TiRh₃ [Pm3̄m], In at the Ti position (InTi), 1 in 8 by DFT-r2SCAN => unit-cell edge length a 3.834 Å, mean dopant–neighbour distance over the 12 closest atoms 2.756 Å, per-atom volume change ΔV/V0 1.053 %